{"compound": "CoFe2Ni", "space_group": "Pmma", "method": "DFT-PBEsol", "volume [Å3/atom]": 10.7}
{"compound": "AuCr3Zn2", "space_group": "P-3m1", "method": "DFT-PBE", "net magnetization [μB per atom]": 1.74}
{"compound": "C2Ge3Si3Sn2", "space_group": "R3m", "system": "(0001)-plane biaxial strain: +1.2%", "method": "DFT-PBE", "DOS near EF (about ±0.2 eV) [states/eV per atom]": 0.071, "E(ε) − E(0) [meV/atom]": 2.687, "⟨σ∥⟩ (tension positive) [GPa]": 1.919}
{"compound": "AlPSe2Te2", "system": "nanosheet", "method": "DFT-PBEsol", "E_vac − EF [eV]": 5.16}
{"compound": "tungsten disulphide", "system": "nanosheet, uniaxially strained in-plane by +1.6%, normal to a shortest lattice vector", "method": "DFT-PBE", "average distance from each atom to its closest neighbor [Å]": 2.420, "geometric thickness (center to center of the outermost atoms) [Å]": 3.129, "smallest first-neighbour distance of tungsten [Å]": 2.420, "maximum first-shell bond length around tungsten [Å]": 2.433, "resulting in-plane strain in the transverse direction [%]": -0.330}
{"compound": "HfZrS2Se2", "space_group": "P3m1", "system": "-1.2% biaxial strain in the (0001) plane", "method": "PBE+D3(BJ)", "calculated energy gap [eV]": 0.26}
{"compound": "AlGaIn2O6", "space_group": "R3", "system": "at 7.5 GPa", "method": "PBE0", "calculated energy gap [eV]": 4.54}
{"compound": "S3SeW2", "space_group": "Cm", "system": "-1.5% strain along the [010] axis, no transverse cell relaxation", "method": "HSE06@PBE", "calculated direct band gap [eV]": 1.955}
{"compound": "silicon carbide", "space_group": "P3m1", "system": "+2.4% biaxial (10-10) strain at constant perpendicular cell length", "observed": "unstrained SiC (cubic, F-43m): smallest direct gap = 6.0 eV (300 K)", "method": "HSE06@PBE", "calculated direct band gap [eV]": 3.863}
{"compound": "Zn2STe", "space_group": "R3m", "system": "+1.6% biaxial strain in the (0001) plane, other dimensions held", "observed": "unstrained ZnS0.5Te0.5 (alloy): band gap = 2.36 eV", "method": "HSE06@PBE", "calculated energy gap [eV]": 1.12}
{"compound": "CdMgO8W2", "space_group": "P2", "system": "under uniaxial strain of +2.4% in the [001] direction", "method": "HSE06@PBE", "calculated energy gap [eV]": 4.89}
{"compound": "MoRu2Al", "space_group": "Fm-3m", "system": "at 9 GPa", "method": "PET-OMat-S (machine-learned potential)", "remark": "without LO-TO splitting", "ω_max(Γ) [cm-1]": 322}
{"compound": "calcium nitride bromide", "space_group": "R-3m", "method": "CHGNet 0.3.0 (machine-learned potential)", "volume [Å3/atom]": 20.8}
{"compound": "PbAsO3", "space_group": "Fm-3m", "method": "AM05", "calculated direct band gap [eV]": 1.191}
{"compound": "Ca2Mn2N", "space_group": "P4/mmm", "system": "(001)-plane biaxial strain: -0.5%", "method": "DFT-PBE", "lattice parameter a [Å]": 5.035, "lattice parameter c [Å]": 3.750, "mass per unit volume [g/cm3]": 3.564, "average distance from each atom to its closest neighbor [Å]": 2.385, "smallest first-neighbour distance of manganese [Å]": 1.875, "maximum first-shell bond length around manganese [Å]": 3.139}
{"compound": "Sr2N", "space_group": "R-3m", "method": "DFT-PBEsol", "DOS near EF (about ±0.2 eV) [states/eV per atom]": 0.322, "mean carrier speed at the Fermi energy [10⁵ m/s]": 4.644}
{"compound": "Ga2NP", "space_group": "Pm", "system": "(100)-plane biaxial strain: -2%", "method": "MACE-MPA-0+D3(BJ) (machine-learned potential)", "volume [Å3/atom]": 15.0}
{"compound": "Co3Ga2La5", "space_group": "I2_13", "method": "DFT-PBE", "net magnetization [μB per atom]": 0.00}
{"compound": "cubic perovskite barium tin oxide", "system": "under uniaxial strain of -1% in the [111] direction", "method": "CHGNet 0.3.0 (machine-learned potential)", "lowest optical phonon frequency at Γ (imaginary shown as negative) [cm-1]": 74.39}
{"compound": "t-zirconium oxide", "method": "CHGNet 0.3.0 (machine-learned potential)", "lowest optical phonon frequency at Γ (imaginary shown as negative) [cm-1]": -91.80}
{"compound": "AlCuRuW", "space_group": "Pmmm", "method": "WC", "DOS near EF (about ±0.2 eV) [states/eV per atom]": 0.476, "mean carrier speed at the Fermi energy [10⁵ m/s]": 5.070}
{"compound": "HfSi8Ti2Zr", "space_group": "Cm", "system": "(001)-plane biaxial strain: +2.4%", "method": "PET-OMAD-S (machine-learned potential)", "E(ε) − E(0) [meV/atom]": 14.87, "⟨σ∥⟩ (tension positive) [GPa]": 6.422}
{"compound": "GeO6Sr2Zr", "space_group": "C2/m", "method": "DFT-PBE", "mass per unit volume [g/cm3]": 5.670, "average distance from each atom to its closest neighbor [Å]": 2.082, "lattice parameter a [Å]": 9.773, "unit-cell edge length b [Å]": 5.646, "lattice parameter c [Å]": 5.663, "β angle of the conventional unit cell [°]": 125.3}
{"compound": "AuCs2I6In", "space_group": "Pmn2_1", "method": "DFT-PBE", "mass per unit volume [g/cm3]": 4.771, "average distance from each atom to its closest neighbor [Å]": 3.060, "lattice parameter a [Å]": 4.656, "unit-cell edge length b [Å]": 11.61, "lattice parameter c [Å]": 17.24, "average distance from the I site to the atoms in its nearest-neighbour shell [Å]": 2.926}